When As substituting for Se (AsSe) in wurtzite CdSe (P63mc) is calculated with DD-RSH-CAM (remark: spin-orbit coupling matters here, and is left out; this method missed its lab check), the charge-state transition level (0/-) referenced to the VBM is 0.89 eV and the charge-state transition level (0/-) under the CBM is 1.21 eV. Measurements on CdSe (P63mc) find a defect level above the valence band of 750 meV, or 0.75 eV (for As, acceptor).
When a vacancy of W in free-standing monolayer WSSe (Janus 2H) is calculated with HSE06 (remark: a charge is only barely stable; such values missed their lab check), the charge-state transition level (+/0) referenced to the VBM is 0.08 eV, the charge-state transition level (+/0) under the CBM is 2.16 eV, the charge-state transition energy E(+1/0) on the absolute vacuum scale is -5.73 eV, the charge-state transition level (-/2-) referenced to the VBM is 2.20 eV, the charge-state transition level (-/2-) under the CBM is 0.04 eV and the charge-state transition energy E(-1/-2) on the absolute vacuum scale is -3.61 eV.
When Sc substituting for Sn (ScSn) in cassiterite (SnO2) is calculated with DD-RSH-CAM (remark: less sure for a partly filled d or f shell; a lower state may be missing; the carriers may be the host's own; a charge may not be stable; the host's gap may be too wide; this method missed its lab check), the charge-state transition level (+/0) referenced to the VBM is 1.09 eV and the charge-state transition level (+/0) under the CBM is 3.05 eV.
We ran rev-vdW-DF2 on MoSi2N4 (monolayer, freestanding) with Si in place of one inner N atom (remark: the same atoms are lower as another defect; such values missed their lab check) and found that its charge-state transition level (0/-) referenced to the VBM is 0.41 eV, its charge-state transition level (0/-) under the CBM is 1.36 eV and its charge-state transition energy E(0/-1) on the absolute vacuum scale is -5.17 eV.